First-principles data

TiNb₄N₅ in I4/mmm, (110) facet, film 8.8 angstroms in thickness by PBE -> D(E) averaged from about 0.2 eV below to about 0.2 eV above E_F 0.479 states/eV per atom
elemental manganese (Mn) in Fm3̄m by LDA -> D(E) averaged from about 0.2 eV below to about 0.2 eV above E_F 1.468 states/eV per atom, average Fermi velocity 4.145 10⁵ m/s
Ni₄ReMo in C2/m, (100) facet, film 3.8 angstroms in thickness by PBE -> D(E) averaged from about 0.2 eV below to about 0.2 eV above E_F 2.167 states/eV per atom
Td-tungsten(IV) telluride, isolated sheet, 1-layer-thick film by LDA -> D(E) averaged from about 0.2 eV below to about 0.2 eV above E_F 0.161 states/eV per atom
face-centered cubic elemental ruthenium, (111) facet, film 8.7 angstroms in thickness by PBEsol -> D(E) averaged from about 0.2 eV below to about 0.2 eV above E_F 1.632 states/eV per atom
Pt2SSe2Te in P3m1 by PBE+D3(BJ) -> D(E) averaged from about 0.2 eV below to about 0.2 eV above E_F 0.264 states/eV per atom, G_H 43.53 GPa, Hill Young's modulus E_H 108.7 GPa, second-order elastic constant C11 187.2 GPa, second-order elastic constant C12 61.51 GPa, second-order elastic constant C13 45.16 GPa
ZnAu₃ in Pm3̄m, (111) facet, film 4.6 angstroms in thickness by PBEsol+SOC (remark: doubtful: the k-mesh, or the interpolation on it, may be too coarse) -> D(E) averaged from about 0.2 eV below to about 0.2 eV above E_F 0.440 states/eV per atom
NbHf₂N₃ in Immm, (001) facet, film 4.7 angstroms in thickness by PBEsol -> D(E) averaged from about 0.2 eV below to about 0.2 eV above E_F 0.696 states/eV per atom
indium metal (In), (001) slab, ≈12-Å-thick layer by WC (remark: doubtful) -> D(E) averaged from about 0.2 eV below to about 0.2 eV above E_F 0.482 states/eV per atom
CsCl-type AlPt, (110) facet, film 6.6 angstroms in thickness by WC -> D(E) averaged from about 0.2 eV below to about 0.2 eV above E_F 0.390 states/eV per atom
Au₂Ba in P6/mmm, (112̄0) facet, film 7.2 angstroms in thickness by LDA (remark: doubtful) -> D(E) averaged from about 0.2 eV below to about 0.2 eV above E_F 0.258 states/eV per atom
MoWN in R3m, (112̄0) facet, film 7.2 angstroms in thickness by PBEsol -> D(E) averaged from about 0.2 eV below to about 0.2 eV above E_F 0.805 states/eV per atom